Computed values

When In3GaBr3 (space group Pm-3m) is calculated with DFT-PBE, the V/N is 31 Å^3/atom.
We ran DFT-PBEsol on ScInO3 (scandium indium oxide) (space group R3c) (-1% biaxial strain parallel to (10-10)) and found that its V/N is 12 Å^3/atom.
When TaVC (tantalum vanadium carbide) (space group P3m1) is calculated with DFT-r2SCAN, the D(E) averaged from about 0.2 eV below to about 0.2 eV above E_F is 0.320 states/eV per atom and the Fermi velocity averaged over the Fermi surface is 2.991 10⁵ m/s.
When Cs5RbF6 (cesium rubidium fluoride) (space group P-3m1) is calculated with SevenNet-0 (machine-learned potential), the lowest q = 0 optical phonon frequency ν_opt (minus sign if imaginary) is 23.81 cm^-1.